Calculated properties

## calcium fluoride in Fm-3m, defect pair of an oxygen-for-fluorine substitution and a lanthanum-for-calcium substitution, most stable geometry for each charge state
r2SCAN results
remark: not checked against measurements
E(+/0) - E_VBM: 1.89 eV
pressure coefficient of ε(+1/0) − E_V: -9 meV/GPa
∂(E_CBM − ε(+1/0))/∂P: 76 meV/GPa

## 4H-silicon carbide, defect pair of a silicon-on-carbon antisite and a carbon-on-silicon antisite, most stable geometry for each charge state
HSE06 results
remark: not checked against measurements
E(+/0) - E_VBM: 0.46 eV
pressure coefficient of ε(+1/0) − E_V: 6 meV/GPa
∂(E_CBM − ε(+1/0))/∂P: -4 meV/GPa

## alpha-alumina in R-3c, osmium-for-aluminum substitution, most stable geometry for each charge state
HSE06 results
remark: not checked against measurements
E(0/-) - E_VBM: 4.94 eV
pressure coefficient of ε(0/-1) − E_V: 9 meV/GPa
∂(E_CBM − ε(0/-1))/∂P: 42 meV/GPa

## Si adatom on a freestanding 1T-phase PtSe2 monolayer
r2SCAN+rVV10 results
remark: the same atoms are lower as another defect; such values missed their lab check
E(2+/+) - E_VBM: -0.61 eV
E_CBM - E(2+/+): 2.18 eV
vacuum-aligned ε(+2/+1): -6.56 eV
E(+/0) - E_VBM: -0.12 eV
E_CBM - E(+/0): 1.69 eV
vacuum-aligned ε(+1/0): -6.07 eV

## extra calcium atom in a borosilicate glass with four B to 15 Si atoms, cell average, taking the minimum-energy configuration from each cell
DD-PBE0 on r2SCAN geometries results
remark: not checked against measurements; the glass is a bond-switching model
E(2+/0) - E_VBM: 6.45 eV

## free-standing 1T-SnS2 monolayer with Ni at the S site
r2SCAN+rVV10 with spin–orbit coupling results
remark: the same atoms are lower as another defect; such values missed their lab check
E(2+/+) - E_VBM: -0.33 eV
E_CBM - E(2+/+): 2.29 eV
vacuum-aligned ε(+2/+1): -7.44 eV
E(+/0) - E_VBM: 0.89 eV
E_CBM - E(+/0): 1.07 eV
vacuum-aligned ε(+1/0): -6.22 eV

## orthorhombic tantalum(V) nitride, boron-for-nitrogen substitution, Wyckoff position 4c, coordinated by 4 Ta at an average distance of 2.14 Å
r2SCAN with HSE06 band edges results
E(4+/2+) - E_VBM: 1.90 eV
E_CBM - E(4+/2+): 0.37 eV

## HfZrO4 in Cmmm, Pd on Hf's site
HSE06 results
remark: less sure for a partly filled d or f shell; a charge may not be stable; the host's gap may be too narrow
E(0/-) - E_VBM: 2.25 eV
E_CBM - E(0/-): 3.11 eV
E(-/2-) - E_VBM: 2.48 eV
E_CBM - E(-/2-): 2.88 eV

## monoclinic hafnium oxide in P2_1/c, defect pair of a tantalum-for-hafnium substitution and an aluminum-for-hafnium substitution, most stable geometry for each charge state
r2SCAN results
remark: its two charges lie on unlike sites or axes; not checked against measurements
E(0/-) - E_VBM: 4.13 eV
pressure coefficient of ε(0/-1) − E_V: 19 meV/GPa
∂(E_CBM − ε(0/-1))/∂P: -14 meV/GPa

## β-Ga2O3 in C2/m, Zr on Ga's site next to a vacancy of Ga, on the Ga site with 4 O neighbours at a mean 1.84 Å and the Ga site with 4 O neighbours at a mean 1.84 Å, net spin 1 μB at charge -1 and 0 μB at charge -2, in a metastable form at charge -1
r2SCAN results
remark: it has rearranged away from the named sites; one charge is never the lowest (negative U); this method missed its lab check
E(-/2-) - E_VBM: 0.71 eV
E_CBM - E(-/2-): 2.32 eV

## Al3GaP4 in P-43m, fluorine-for-phosphorus substitution, ordered alloy
DD-RSH-CAM results
remark: a charge may not be stable
E(0/2-) - E_VBM: 2.41 eV
E_CBM - E(0/2-): 0.05 eV

## stibnite antimony trisulfide in Pnma, magnesium-for-antimony substitution, Wyckoff position 4c, coordinated by 6 S at an average distance of 2.84 Å
r2SCAN+rVV10 with HSE06 band edges results
remark: this method missed its lab check
E(+/-) - E_VBM: 0.49 eV
E_CBM - E(+/-): 1.33 eV

## IGZO in P2/m, defect pair of a lithium-for-zinc substitution and an aluminum-for-gallium substitution, ordered-cation model, N↑ − N↓ equivalent to 1 μB at q = 0 and 0 μB at q = -1
HSE06 results
remark: the pair isn't bound at some charges
E(0/-) - E_VBM: 0.51 eV
E_CBM - E(0/-): 2.51 eV

## LiNbO3-type lithium tantalate, tin-for-tantalum substitution
HSE06 results
remark: the carriers may be the host's own; a charge may not be stable; the host's gap is unsure; not checked against measurements
E(3+/+) - E_VBM: 1.01 eV
E_CBM - E(3+/+): 4.42 eV

## Al7GaN8 in Cm, rhenium-for-gallium substitution, ordered alloy
G0W0@r2SCAN + r2SCAN relaxation energies results
remark: spin-orbit coupling matters here, and is left out; less sure for a partly filled d or f shell; a charge may not be stable; an unsure finite-size correction; the host's gap may be too narrow; not converged with the cell's size; not checked against measurements
E(4+/3+) - E_VBM: 0.20 eV

## tetragonal BaTiO3 in P4mm, Au on Ba's site
r2SCAN with HSE06 band edges results
remark: the perfect host is probably unstable at 0 K; spin-orbit coupling matters here, and is left out; less sure for a partly filled d or f shell; the host's gap is unsure; this method missed its lab check
E(+/-) - E_VBM: 1.77 eV
E_CBM - E(+/-): 1.54 eV

## two N atoms substituting for neighbouring Te atoms in the same atomic plane of free-standing monolayer 2H-MoTe2
HSE06 results
remark: such values missed their lab check
E(+/0) - E_VBM: -0.02 eV
E_CBM - E(+/0): 1.59 eV
vacuum-aligned ε(+1/0): -5.24 eV
E(0/-) - E_VBM: 0.92 eV
E_CBM - E(0/-): 0.65 eV
vacuum-aligned ε(0/-1): -4.30 eV

## interstitial Ni in amorphous GeS2, cell average, taking the minimum-energy configuration from each cell
r2SCAN+rVV10 on r2SCAN geometries results
remark: not checked against measurements; a learned potential made the glass; the guest binds to a flaw of the glass in some cells; charge or spin leaves the guest in some cells
E(+/0) - E_VBM: 0.23 eV

## silicon-I, defect pair of interstitial silicon and substitutional bismuth, spin-polarized, total moment 1 μB at charge state 0 and 0 μB at charge state -1
r2SCAN results
remark: it has rearranged away from the named sites; this method missed its lab check
E(0/-) - E_VBM: 0.66 eV
E_CBM - E(0/-): 0.12 eV

## boron nitride in F-43m, defect pair of a silicon-for-boron substitution and a magnesium-for-boron substitution, most stable geometry for each charge state
DD-r2SCAN results
remark: not checked against measurements
E(+/0) - E_VBM: 0.47 eV
pressure coefficient of ε(+1/0) − E_V: 0 meV/GPa
∂(E_CBM − ε(+1/0))/∂P: 3 meV/GPa

## ceria (CeO2), cobalt in an interstitial position
r2SCAN with HSE06 band edges results
remark: a lower state may be missing; less sure for a partly filled d or f shell; r2SCAN misplaces the host's 4f levels; a charge may not be stable; an unsure finite-size correction; the host's gap may be too narrow
E(5+/4+) - E_VBM: 0.00 eV
E_CBM - E(5+/4+): 3.62 eV

## B-niobium pentoxide in C2/c, lithium-for-niobium substitution
HSE06 results
remark: the host's gap is unsure
E(+/-) - E_VBM: 1.54 eV
E_CBM - E(+/-): 2.54 eV

## MgSe4Zn3 in P-43m, phosphorus-for-magnesium substitution, ordered alloy
G0W0@r2SCAN + r2SCAN relaxation energies results
remark: the host's gap may be too narrow; not converged with the cell's size; not checked against measurements
E(+/0) - E_VBM: 2.06 eV
E(0/-) - E_VBM: 2.32 eV

## wurtzite GaN in P63mc, vacancy of Ga next to interstitial F, net spin 2 μB at charge 0 and 1 μB at charge -1
HISS results
remark: the same atoms are lower as another defect; the spin is unsure; this method missed its lab check
E(0/-) - E_VBM: 2.03 eV
E_CBM - E(0/-): 2.03 eV

## Al7InN8 in Cm, platinum-for-indium substitution, ordered alloy
HSE06 results
remark: spin-orbit coupling matters here, and is left out; less sure for a partly filled d or f shell; the host's gap may be too narrow
E(2+/+) - E_VBM: 0.66 eV
E_CBM - E(2+/+): 3.88 eV
E(+/0) - E_VBM: 1.49 eV
E_CBM - E(+/0): 3.05 eV
E(0/-) - E_VBM: 2.74 eV
E_CBM - E(0/-): 1.80 eV

## wurtzite zinc oxide in P6_3mc, defect pair of hydrogen in an interstitial position and a silver-for-zinc substitution, most stable geometry for each charge state
HSE06 results
remark: not checked against measurements
E(+/0) - E_VBM: 0.59 eV
pressure coefficient of ε(+1/0) − E_V: -2 meV/GPa
∂(E_CBM − ε(+1/0))/∂P: 19 meV/GPa

## wurtzite beryllium oxide, platinum in an interstitial position
r2SCAN with HSE06 band edges results
remark: a lower state may be missing; spin-orbit coupling matters here, and is left out; less sure for a partly filled d or f shell; an unsure finite-size correction; the host's gap may be too narrow
E(2-/4-) - E_VBM: 8.88 eV
E_CBM - E(2-/4-): 0.68 eV

## Al4AsSb3 in P-43m, lithium in an interstitial position, ordered alloy
r2SCAN+rVV10 with HSE06 band edges + a hydrogenic model with r2SCAN's band mass results
remark: a lower state may be missing; spin-orbit coupling matters here, and is left out
E(+/0) - E_VBM: 1.40 eV
E_CBM - E(+/0): 0.02 eV

## quartz (silica) in P3_221, defect pair of a silicon vacancy defect and a zirconium-for-silicon substitution, spin-polarized, total moment 1 μB at charge state -1 and 0 μB at charge state -2
HISS results
remark: the same atoms are lower as another defect; it has rearranged away from the named sites; this method missed its lab check
E(-/2-) - E_VBM: 5.00 eV
E_CBM - E(-/2-): 3.97 eV

## luzonite AlAs4Ga3 in P-43m, molybdenum-for-gallium substitution, ordered alloy
r2SCAN with HSE06 band edges results
remark: less sure for a partly filled d or f shell
E(+/0) - E_VBM: 0.92 eV
E_CBM - E(+/0): 0.76 eV
E(0/-) - E_VBM: 1.44 eV
E_CBM - E(0/-): 0.23 eV

## 1T-hafnium disulfide in P-3m1, erbium-for-hafnium substitution
HSE06 + a hydrogenic model with r2SCAN's band mass results
remark: not checked against measurements; 4f levels left out
E(0/-) - E_VBM: 0.03 eV
E_CBM - E(0/-): 1.83 eV

## cubic strontium titanate, rhodium-for-titanium substitution
DD-RSH-CAM results
remark: less sure for a partly filled d or f shell; a charge may not be stable; the carriers may be the host's own
E(3+/2+) - E_VBM: 0.70 eV
E_CBM - E(3+/2+): 3.57 eV